DFT results

Task: estimate the r2SCAN+rVV10 on rescaled rev-vdW-DF2 geometries result for substitutional Nb at the Cu site 1.0 Å below the Al-terminated θ-CuAl2(001) surface (remark: the same calculation in rev-vdW-DF2 missed its lab check on pure metals).
Answer: substitution energy of Nb for Cu relative to bulk Nb and bulk Cu 0.92 eV

Task: estimate the RPBE on r2SCAN geometries result for Zn on Ti's site in amorphous Ti42Si8N50 (mean over sites) (remark: not checked against measurements; a learned potential made the glass).
Answer: substitution energy relative to bulk Zn and bulk Ti 2.56 eV

Task: estimate the r2SCAN+rVV10 on rescaled rev-vdW-DF2 geometries result for the Ir_Rh substitutional defect 0.5 Å beneath the Si-terminated MnP-type RhSi(011) surface (axes b < a < c) (remark: the same calculation in rev-vdW-DF2 missed its lab check on pure metals).
Answer: substitution energy of Ir for Rh relative to bulk Ir and bulk Rh 0.24 eV and E_segr from a like site at 3.3 Å depth to this site (negative if exothermic) 0.04 eV

Task: estimate the BEEF-vdW on rescaled rev-vdW-DF2 geometries result for one magnesium atom incorporated on the titanium sublattice of Ti5Si3 at 1.1 Å below the Si/Ti-terminated (0001) face (remark: the same calculation in rev-vdW-DF2 missed its lab check on pure metals).
Answer: substitution energy of Mg for Ti relative to bulk Mg and bulk Ti 1.59 eV and E_segr from a like site at 3.8 Å depth to this site (negative if exothermic) -0.06 eV

Q: What does RPBE on rescaled rev-vdW-DF2 geometries give for an isolated In impurity on an outermost-layer site of the (100) surface of ferromagnetic Ni (remark: the same calculation in rev-vdW-DF2 missed its lab check on pure metals)?
A: The substitution energy of In for Ni (In referenced to gas-phase InH3 minus 3/2 H2, Ni to ferromagnetic bulk Ni) is -2.94 eV and the E_segr from a like site at 5.2 Å depth to this site (negative if exothermic) is -1.55 eV.

Task: estimate the RPBE on rescaled rev-vdW-DF2 geometries result for Pd in place of one W atom in the top plane of the W(110) surface (remark: the same calculation in rev-vdW-DF2 missed its lab check on pure metals).
Answer: substitution energy of Pd for W relative to bulk Pd and bulk W -0.31 eV and E_segr from a like site at 4.4 Å depth to this site (negative if exothermic) -1.56 eV

Task: estimate the r2SCAN+rVV10 on rescaled rev-vdW-DF2 geometries result for palladium substituting for a single silicon atom 3.5 Å beneath the nickel-terminated (100) surface of delta-Ni2Si (axes b < a < c) (remark: the same calculation in rev-vdW-DF2 missed its lab check on pure metals; the clean slab may be magnetic).
Answer: substitution energy of Pd for Si relative to bulk Pd and bulk Si 2.45 eV

Q: What does r2SCAN+rVV10 on rescaled rev-vdW-DF2 geometries give for a substitutional W atom in the top layer of Ru(10-11) (remark: the same calculation in rev-vdW-DF2 missed its lab check on pure metals)?
A: The substitution energy of W for Ru relative to bulk W and bulk Ru is 0.06 eV and the E_segr from a like site at 4.4 Å depth to this site (negative if exothermic) is 0.28 eV.